We ran DFT-PBE on a neutral oxygen vacancy (V$_\text{O}$) (site 2 of 2) in rhombohedral GaAlO$_{3}$ (R32) (supercell size: 40 atoms) and found that its mean outward relaxation of the nearest neighbours around the defect is -0.096 Å and its largest atomic shift in the host crystal is 0.339 Å.

When a neutral As vacancy (site 5 of 5) in Ga6As5Sb (P1) (24-atom cell) is calculated with DFT (r2SCAN), the mean outward relaxation of the nearest neighbours around the defect is -0.105 Å and the largest atomic shift in the host crystal is 0.562 Å.

We ran DFT-PBE on a neutral In vacancy in Au3AgIn (P3m1) (30-atom cell) and found that its mean outward relaxation of the nearest neighbours around the defect is -0.050 Å and its largest atomic shift in the host crystal is 0.273 Å.

When a neutral oxygen vacancy (V$_\text{O}$) (site 1 of 6) in trigonal MgZn$_{5}$O$_{6}$ (P3m1) (supercell size: 36 atoms) is calculated with DFT (r2SCAN), the mean outward relaxation of the nearest neighbours around the defect is -0.086 Å and the largest atomic shift in the host crystal is 0.325 Å.

When a neutral tungsten vacancy (V$_\text{W}$) (site 3 of 3) in orthorhombic TaW$_{3}$Se$_{8}$ (Pmm2) (supercell size: 24 atoms) is calculated with PBE+D3(BJ), the mean outward relaxation of the nearest neighbours around the defect is 0.020 Å and the largest atomic shift in the host crystal is 0.121 Å.

We ran DFT (r2SCAN) on a neutral titanium vacancy (V$_\text{Ti}$) (next to 1 C and 5 N) in monoclinic Ti$_{5}$CN$_{4}$ (C2/m) (supercell size: 30 atoms) and found that its mean outward relaxation of the nearest neighbours around the defect is 0.082 Å and its largest atomic shift in the host crystal is 0.116 Å.

We ran DFT (r2SCAN) on a neutral carbon vacancy (V$_\text{C}$) in tetragonal YB$_{2}$C$_{2}$ (P4/mbm) (supercell size: 40 atoms) and found that its mean outward relaxation of the nearest neighbours around the defect is 0.070 Å and its largest atomic shift in the host crystal is 0.531 Å.

When a neutral barium vacancy (V$_\text{Ba}$) (site 2 of 2) in orthorhombic Ba$_{3}$SnTi$_{2}$O$_{9}$ (Cmm2) (supercell size: 30 atoms) is calculated with DFT-PBEsol, the mean outward relaxation of the nearest neighbours around the defect is 0.071 Å and the largest atomic shift in the host crystal is 0.103 Å.

When neutral antisite germanium on the sulfur sublattice (Ge$_\text{S}$) (site 3 of 4) in rhombohedral GeSb$_{2}$S$_{4}$ (R3m) (supercell size: 28 atoms) is calculated with rev-vdW-DF2, the mean outward relaxation of the nearest neighbours around the defect is -0.039 Å and the largest atomic shift in the host crystal is 0.253 Å.

When neutral antisite arsenic on the phosphorus sublattice (As$_\text{P}$) in rhombohedral ordered AlP$_{0.5}$As$_{0.5}$ (R3m) (+1.2% biaxial strain in the (0001) plane (cubic {111}), 52-atom supercell) is calculated with DFT-PBEsol, the mean outward relaxation of the nearest neighbours around the defect is 0.064 Å and the largest atomic shift in the host crystal is 0.065 Å.

We ran DFT (r2SCAN) on a neutral phosphorus vacancy (V$_\text{P}$) (site 3 of 5) in monoclinic In$_{3}$Ga$_{4}$P$_{5}$As$_{2}$ (Cm) (supercell size: 28 atoms) and found that its mean outward relaxation of the nearest neighbours around the defect is -0.180 Å and its largest atomic shift in the host crystal is 0.470 Å.

When a neutral C vacancy (next to 6 Hf) in Hf4ZrC5 (C2/m) (30-atom cell) is calculated with DFT (r2SCAN), the mean outward relaxation of the nearest neighbours around the defect is 0.091 Å and the largest atomic shift in the host crystal is 0.101 Å.

We ran DFT-PBEsol on a neutral cadmium vacancy (V$_\text{Cd}$) in trigonal CdZn$_{5}$O$_{6}$ (P3m1) (supercell size: 48 atoms) and found that its mean outward relaxation of the nearest neighbours around the defect is 0.086 Å and its largest atomic shift in the host crystal is 0.974 Å.

When neutral antisite tantalum on the niobium sublattice (Ta$_\text{Nb}$) in tetragonal Ta$_{2}$NbRu$_{3}$ (P4/mmm) (supercell size: 24 atoms) is calculated with DFT-PBEsol, the mean outward relaxation of the nearest neighbours around the defect is -0.006 Å and the largest atomic shift in the host crystal is 0.012 Å.

We ran DFT-PBEsol on a neutral oxygen vacancy (V$_\text{O}$) (site 1 of 6) in monoclinic LiCuAl$_{10}$O$_{16}$ (P2/m) (supercell size: 28 atoms) and found that its mean outward relaxation of the nearest neighbours around the defect is -0.030 Å and its largest atomic shift in the host crystal is 0.147 Å.

When a neutral germanium vacancy (V$_\text{Ge}$) (site 7 of 7) in monoclinic ordered Ge$_{0.7}$Si$_{0.3}$ (Cm) (supercell size: 30 atoms) is calculated with DFT-PBE, the mean outward relaxation of the nearest neighbours around the defect is -0.405 Å and the largest atomic shift in the host crystal is 0.482 Å.